compound & space group & method & remark & result \\
\hline
Ca$_{6}$Te$_{5}$Se & #12 & r2SCAN+SOC & - & undoped electrical conductivity over relaxation time along the best-conducting direction at 900 K 0.00023 ×10¹⁸ per Ω m s; undoped σ/τ along the second-best conducting axis at 900 K 0.00023 ×10¹⁸ per Ω m s; lowest principal conductivity over scattering time at 900 K without doping 0.00022 ×10¹⁸ per Ω m s \\
La$_{4}$O$_{4}$Se$_{3}$ & #38 & r2SCAN+SOC & - & undoped conductivity σ along lattice vector a divided by scattering time τ at 900 K 0.0010 ×10¹⁸ per Ω m s; conductivity-to-relaxation-time ratio (undoped, b direction, 900 K) 4e-05 ×10¹⁸ per Ω m s; undoped electrical conductivity over relaxation time along the c axis at 900 K 1.1e-05 ×10¹⁸ per Ω m s \\
Sr$_{2}$Sn & #62 & r2SCAN+SOC & The undoped crystal's own electrons and holes change the coefficient by 10 μV/K or more up to 10¹⁸ per cm³ at 600 K and up to 10¹⁹ at 900 K, and the second set's often at heavier doping and lower temperature too. Those values, of which some even have their sign reversed, hang on the gap, and on giving electrons and holes the same relaxation time. r2SCAN usually makes a gap too narrow. HSE06 gives these bands a gap of 0.57 eV & undoped conductivity σ along lattice vector a divided by scattering time τ at room temperature 0.00012 ×10¹⁸ per Ω m s; undoped conductivity σ along lattice vector a divided by scattering time τ at 600 K 0.036 ×10¹⁸ per Ω m s; undoped conductivity σ along lattice vector a divided by scattering time τ at 900 K 0.31 ×10¹⁸ per Ω m s; conductivity-to-relaxation-time ratio (undoped, b direction, 300 K) 0.00016 ×10¹⁸ per Ω m s; conductivity-to-relaxation-time ratio (undoped, b direction, 600 K) 0.056 ×10¹⁸ per Ω m s; conductivity-to-relaxation-time ratio (undoped, b direction, 900 K) 0.52 ×10¹⁸ per Ω m s \\
BaCu$_{2}$F$_{8}$ & #5 & r2SCAN+SOC & The undoped crystal's own electrons and holes change the coefficient by 10 μV/K or more up to 10¹⁹ per cm³ at 900 K, and the second set's often at heavier doping and lower temperature too. Those values hang on the gap, and on giving electrons and holes the same relaxation time. r2SCAN usually makes a gap too narrow. HSE06 gives these bands a gap of 3.42 eV; The holes are so heavy that they may hop rather than move in bands, which the calculation assumes & undoped electrical conductivity over relaxation time along the best-conducting direction at 600 K 0.00011 ×10¹⁸ per Ω m s; undoped electrical conductivity over relaxation time along the best-conducting direction at 900 K 0.0082 ×10¹⁸ per Ω m s; undoped σ/τ along the second-best conducting axis at 600 K 9.2e-05 ×10¹⁸ per Ω m s; undoped σ/τ along the second-best conducting axis at 900 K 0.0069 ×10¹⁸ per Ω m s; lowest principal conductivity over scattering time at 600 K without doping 4.6e-05 ×10¹⁸ per Ω m s; lowest principal conductivity over scattering time at 900 K without doping 0.0029 ×10¹⁸ per Ω m s \\
Ba$_{2}$PdO$_{3}$ & #71 & r2SCAN+SOC & The undoped crystal's own electrons and holes change the coefficient by 10 μV/K or more up to 10¹⁸ per cm³ at 300 K, up to 10²⁰ at 600 K and up to 10²⁰ at 900 K, and the second set's often at heavier doping and lower temperature too. Those values, of which some even have their sign reversed, hang on the gap, and on giving electrons and holes the same relaxation time. r2SCAN usually makes a gap too narrow. HSE06 gives these bands a gap of 1.70 eV & undoped electrical conductivity over relaxation time along the c axis at room temperature 0.0034 ×10¹⁸ per Ω m s; undoped electrical conductivity over relaxation time along the c axis at 600 K 0.11 ×10¹⁸ per Ω m s; undoped electrical conductivity over relaxation time along the c axis at 900 K 0.34 ×10¹⁸ per Ω m s \\
BaCdPF & #129 & HSE06+SOC & - & undoped conductivity σ along lattice vector a divided by scattering time τ at 900 K 0.00013 ×10¹⁸ per Ω m s; undoped electrical conductivity over relaxation time along the c axis at 900 K 1e-05 ×10¹⁸ per Ω m s \\
CuAu-I ordered InGaAs$_{2}$ & - & HSE06+SOC & - & undoped conductivity σ along lattice vector a divided by scattering time τ at room temperature 6.4e-06 ×10¹⁸ per Ω m s; undoped conductivity σ along lattice vector a divided by scattering time τ at 600 K 0.0073 ×10¹⁸ per Ω m s; undoped conductivity σ along lattice vector a divided by scattering time τ at 900 K 0.098 ×10¹⁸ per Ω m s; undoped electrical conductivity over relaxation time along the c axis at room temperature 5.1e-06 ×10¹⁸ per Ω m s; undoped electrical conductivity over relaxation time along the c axis at 600 K 0.0060 ×10¹⁸ per Ω m s; undoped electrical conductivity over relaxation time along the c axis at 900 K 0.082 ×10¹⁸ per Ω m s \\
BaSrMgP2 & Cmc21 & HSE06+SOC & - & undoped conductivity σ along lattice vector a divided by scattering time τ at 900 K 0.00044 ×10¹⁸ per Ω m s; conductivity-to-relaxation-time ratio (undoped, b direction, 900 K) 0.00011 ×10¹⁸ per Ω m s; undoped electrical conductivity over relaxation time along the c axis at 900 K 0.00019 ×10¹⁸ per Ω m s \\
AgAlSnTe$_{4}$ & #82 & r2SCAN+SOC & The undoped crystal's own electrons and holes change the coefficient by 10 μV/K or more up to 10¹⁹ per cm³ at 900 K, and the second set's often at heavier doping and lower temperature too. Those values hang on the gap, and on giving electrons and holes the same relaxation time. r2SCAN usually makes a gap too narrow. HSE06 gives these bands a gap of 0.96 eV & σ/τ at zero doping and T = 300 K 1e-05 ×10¹⁸ per Ω m s; σ/τ at zero doping and T = 600 K 0.0079 ×10¹⁸ per Ω m s; σ/τ at zero doping and T = 900 K 0.10 ×10¹⁸ per Ω m s \\
AgInS$_{2}$ & #166 & r2SCAN+SOC & The undoped crystal's own electrons and holes change the coefficient by 10 μV/K or more up to 10¹⁹ per cm³ at 600 K and up to 10²⁰ at 900 K, and the second set's often at heavier doping and lower temperature too. Those values, of which some even have their sign reversed, hang on the gap, and on giving electrons and holes the same relaxation time. r2SCAN usually makes a gap too narrow. HSE06 gives these bands a gap of 0.90 eV & σ/τ at zero doping and T = 300 K 0.0056 ×10¹⁸ per Ω m s; σ/τ at zero doping and T = 600 K 0.61 ×10¹⁸ per Ω m s; σ/τ at zero doping and T = 900 K 3.5 ×10¹⁸ per Ω m s \\
MgZrN2 & I41/amd & HSE06+SOC & - & σ/τ at zero doping and T = 900 K 0.00040 ×10¹⁸ per Ω m s \\
CaAl$_{2}$Si$_{2}$ & #164 & HSE06+SOC & - & σ/τ at zero doping and T = 300 K 15 ×10¹⁸ per Ω m s; σ/τ at zero doping and T = 600 K 20 ×10¹⁸ per Ω m s; σ/τ at zero doping and T = 900 K 28 ×10¹⁸ per Ω m s \\
Ge$_{2}$As$_{2}$Te$_{5}$ & #164 & r2SCAN+SOC & The undoped crystal's own electrons and holes change the coefficient by 10 μV/K or more up to 10¹⁸ per cm³ at 300 K, up to 10¹⁹ at 600 K and up to 10²⁰ at 900 K, and the second set's often at heavier doping and lower temperature too. Those values hang on the gap, and on giving electrons and holes the same relaxation time. r2SCAN usually makes a gap too narrow. HSE06 gives these bands a gap of 0.37 eV & undoped conductivity σ along lattice vector a divided by scattering time τ at room temperature 0.12 ×10¹⁸ per Ω m s; undoped conductivity σ along lattice vector a divided by scattering time τ at 600 K 2.5 ×10¹⁸ per Ω m s; undoped conductivity σ along lattice vector a divided by scattering time τ at 900 K 8.9 ×10¹⁸ per Ω m s; undoped electrical conductivity over relaxation time along the c axis at room temperature 0.062 ×10¹⁸ per Ω m s; undoped electrical conductivity over relaxation time along the c axis at 600 K 1.2 ×10¹⁸ per Ω m s; undoped electrical conductivity over relaxation time along the c axis at 900 K 4.7 ×10¹⁸ per Ω m s \\
BaAgScS$_{3}$ & #11 & r2SCAN+SOC & The undoped crystal's own electrons and holes change the coefficient by 10 μV/K or more up to 10¹⁸ per cm³ at 900 K, and the second set's often at heavier doping and lower temperature too. Those values hang on the gap, and on giving electrons and holes the same relaxation time. r2SCAN usually makes a gap too narrow. HSE06 gives these bands a gap of 1.66 eV & undoped electrical conductivity over relaxation time along the best-conducting direction at 600 K 0.00038 ×10¹⁸ per Ω m s; undoped electrical conductivity over relaxation time along the best-conducting direction at 900 K 0.020 ×10¹⁸ per Ω m s; undoped σ/τ along the second-best conducting axis at 600 K 0.00020 ×10¹⁸ per Ω m s; undoped σ/τ along the second-best conducting axis at 900 K 0.010 ×10¹⁸ per Ω m s; lowest principal conductivity over scattering time at 600 K without doping 4.6e-05 ×10¹⁸ per Ω m s; lowest principal conductivity over scattering time at 900 K without doping 0.0019 ×10¹⁸ per Ω m s \\
Bi$_{2}$Te$_{3}$ & #164 & HSE06+SOC & - & σ/τ at zero doping and T = 300 K 0.35 ×10¹⁸ per Ω m s; σ/τ at zero doping and T = 600 K 2.3 ×10¹⁸ per Ω m s; σ/τ at zero doping and T = 900 K 5.0 ×10¹⁸ per Ω m s \\
Tl$_{2}$Au$_{2}$P$_{2}$Se$_{6}$ & #12 & HSE06+SOC & - & σ/τ at zero doping and T = 900 K 0.00066 ×10¹⁸ per Ω m s \\